| Crystal | Symmetry | System | Functional | Result |
|---|---|---|---|---|
| SrH₂PbO₂BrCl | #8 | under uniaxial strain of +2% in the [100] direction | MS0 | energy relative to the unstrained cell 0.503 meV/atom; uniaxial stress, positive in tension 0.582 GPa |
| Ag2HgGeSSe3 | Cm | +0.5% biaxial strain in the (001) plane | PBEsol | energy relative to the unstrained cell 0.164 meV/atom; mean in-plane stress, positive in tension 0.211 GPa |
| Al₃Ni₅ | #65 | (100) biaxial strain, ε = +2% | PET-OMat-S (machine-learned potential) | energy relative to the unstrained cell 4.003 meV/atom; mean in-plane stress, positive in tension 2.531 GPa |
| spinel CdIn2O4 | Fd-3m | -2% biaxial strain in the (110) plane | vdW-DF-cx | energy relative to the unstrained cell 6.999 meV/atom; mean in-plane stress, positive in tension -3.948 GPa |
| SnKS₃ | #2 | under biaxial strain of -4.5% in the (001) plane, other dimensions fixed | PBEsol | energy relative to the unstrained cell 18.30 meV/atom; mean in-plane stress, positive in tension -2.622 GPa |
| galena (PbS) | - | under biaxial strain of +2% in the (111) plane, other dimensions fixed | LDA | energy relative to the unstrained cell 8.136 meV/atom; mean in-plane stress, positive in tension 2.650 GPa |
| GaRh₇ | #225 | under uniaxial strain of +0.8% in the [001] direction | PET-MAD-S 1.6 (machine-learned potential) | energy relative to the unstrained cell 0.609 meV/atom; uniaxial stress, positive in tension 1.810 GPa |
| Ti₂CSi MAX phase | - | (0001) biaxial strain, ε = +0.5% | PBEsol | energy relative to the unstrained cell 0.680 meV/atom; mean in-plane stress, positive in tension 1.655 GPa |
| Be₄HgS₅ | #119 | uniaxial [110] strain of -3%, laterally clamped | PBEsol | energy relative to the unstrained cell 6.018 meV/atom; uniaxial stress, positive in tension -4.061 GPa |
| ringwoodite (Mg₂SiO₄) | - | (001) biaxial strain, ε = -3.6% | AM05 | energy relative to the unstrained cell 31.22 meV/atom; mean in-plane stress, positive in tension -15.38 GPa |
| GeSi₂ | #141 | under uniaxial strain of +1% in the [100] direction | Tersoff (force field) | energy relative to the unstrained cell 0.934 meV/atom; uniaxial stress, positive in tension 1.448 GPa |
| Cd₄S₃Te | #8 | under uniaxial strain of -1% in the [100] direction | LDA | energy relative to the unstrained cell 0.387 meV/atom; uniaxial stress, positive in tension -0.464 GPa |
| HgCa₂F₆ | #71 | (001) biaxial strain, ε = +2.4% | PET-MAD-S 1.6 (machine-learned potential) | energy relative to the unstrained cell 6.111 meV/atom; mean in-plane stress, positive in tension 2.942 GPa |
| AuCsF₆ | #148 | (10-10) biaxial strain, ε = -2% | r2SCAN | energy relative to the unstrained cell 1.612 meV/atom; mean in-plane stress, positive in tension -0.757 GPa |
| GeZr₂S₃Se₃ | #156 | under biaxial strain of +1.5% in the (10-10) plane, other dimensions fixed | rVV10 | energy relative to the unstrained cell 2.655 meV/atom; mean in-plane stress, positive in tension 1.161 GPa |
| Fe3Si | Fm-3m | -2.4% uniaxial strain along [110] | MACE-MPA-0 (machine-learned potential) | energy relative to the unstrained cell 4.731 meV/atom; uniaxial stress, positive in tension -5.497 GPa |
| AlBN₂ | #31 | (100) biaxial strain, ε = +2% | r2SCAN | energy relative to the unstrained cell 12.43 meV/atom; mean in-plane stress, positive in tension 12.53 GPa |
| Zr3GeO8 | I-42m | +1.5% shear strain between [001] and [110] | PBEsol | energy relative to the unstrained cell 0.236 meV/atom; shear stress 0.467 GPa |
| Hg₃MgS₄ | #156 | shear strain of +6.75% between the [1-100] and [0001] directions | OFR2 | energy relative to the unstrained cell 4.462 meV/atom; shear stress 0.851 GPa |
| purple plague (Al₂Au) | #225 | (001) biaxial strain, ε = +1.2% | SevenNet-l3i5 (machine-learned potential) | energy relative to the unstrained cell 1.323 meV/atom; mean in-plane stress, positive in tension 0.958 GPa |
| orthorhombic LuLaO₃ | - | (001) biaxial strain, ε = +1% | r2SCAN | energy relative to the unstrained cell 2.265 meV/atom; mean in-plane stress, positive in tension 2.446 GPa |
| rock-salt YN | - | shear strain of +2.4% between the [001] and [110] directions | MACE-MPA-0 (machine-learned potential) | energy relative to the unstrained cell 3.396 meV/atom; shear stress 3.050 GPa |
| InNaRb₂I₄ | #10 | (100) biaxial strain, ε = -1.5% | r2SCAN | energy relative to the unstrained cell 1.002 meV/atom; mean in-plane stress, positive in tension -0.244 GPa |
| 1T-SnSe2 | P-3m1 | +4.5% shear strain between [11-20] and [1-100] | optB88-vdW | energy relative to the unstrained cell 5.861 meV/atom; shear stress 1.526 GPa |
| Li₂MgSiTe₄ | #121 | under uniaxial strain of -1% in the [100] direction | LDA | energy relative to the unstrained cell 0.190 meV/atom; uniaxial stress, positive in tension -0.202 GPa |
| AgMgCl₃ | #148 | (0001) biaxial strain, ε = +3% | PET-OMAD-S+D3(BJ) (machine-learned potential) | energy relative to the unstrained cell 2.673 meV/atom; mean in-plane stress, positive in tension 1.626 GPa |
| CdI2-type SiS₂ | - | (0001) biaxial strain, ε = +1.5% | BEEF-vdW | energy relative to the unstrained cell 5.632 meV/atom; mean in-plane stress, positive in tension 3.087 GPa |
| L10 CuAu | - | under uniaxial strain of +1% in the [110] direction | PET-OMat-S (machine-learned potential) | energy relative to the unstrained cell 0.236 meV/atom; uniaxial stress, positive in tension 0.497 GPa |
| BaCF | #12 | (001) biaxial strain, ε = +2.4% | PET-MAD-S 1.6 (machine-learned potential) | energy relative to the unstrained cell 6.002 meV/atom; mean in-plane stress, positive in tension 1.760 GPa |
| CuWTi | #129 | (110) biaxial strain, ε = +2.4% | PET-MAD-S 1.6 (machine-learned potential) | energy relative to the unstrained cell 16.12 meV/atom; mean in-plane stress, positive in tension 7.116 GPa |
| Y₂NBi | #129 | (110) biaxial strain, ε = +1% | HSE06 | energy relative to the unstrained cell 2.670 meV/atom; mean in-plane stress, positive in tension 1.791 GPa |
| AlGa₂PAs₂ | #119 | under biaxial strain of +1.6% in the (001) plane, other dimensions fixed | PBEsol | energy relative to the unstrained cell 5.432 meV/atom; mean in-plane stress, positive in tension 2.536 GPa |